DFT results

[Sc(H2PO4)2(H2O)4]⁺(aq), octahedral, singlet, ligand bound by 2 phosphoryl O, protonated at phosphoryl O ×4; ligand, in any protonation state: phosphate | B3LYP-D4/C-PCM with no outer waters | minimum bond length between Sc and the ligand's phosphoryl O: 2.018 Å | longest Sc–O(phosphoryl) bond length: 2.026 Å | shortest Sc–O(aqua) bond length: 2.155 Å | maximum Sc–O distance to coordinated water: 2.192 Å